We ran r²SCAN+rVV10 on a tetragonal P4mm PbTiO₃(001) slab between two Ni-terminated NiAl(001) contacts held at the same potential (16 cation planes thick, ending in TiO2 below and PbO above, CsCl-type NiAl strained to fit the film, abrupt single-domain model, polarized away from the top interface, at the interface that the polarization points toward) (remark: not checked against measurements) and found that its O(film)–Ni(electrode) contacts per unit interface area is 13.3 per nm², its shortest O(film)–Ni(electrode) distance is 1.93 Å, its average O(film)–Ni(electrode) contact distance is 1.93 Å, its Ti(film)–Ni(electrode) contacts per unit interface area is 26.6 per nm², its shortest Ti(film)–Ni(electrode) distance is 2.64 Å and its average Ti(film)–Ni(electrode) contact distance is 2.64 Å. We ran r²SCAN+rVV10 on a shorted capacitor of tetragonal (P4mm) PbZr0.5Ti0.5O3 (001) between Ni(001) electrodes (17 cation planes thick, ending in PbO, ordered alloy, fcc Ni strained to fit the film, single domain, at the interface that the polarization points toward) (remark: not checked against measurements; an interface reacted) and found that its O(film)–Ni(electrode) contacts per unit interface area is 3.1 per nm², its shortest O(film)–Ni(electrode) distance is 2.05 Å, its average O(film)–Ni(electrode) contact distance is 2.05 Å, its Pb(film)–Ni(electrode) contacts per unit interface area is 15.7 per nm², its shortest Pb(film)–Ni(electrode) distance is 2.61 Å and its average Pb(film)–Ni(electrode) contact distance is 2.75 Å.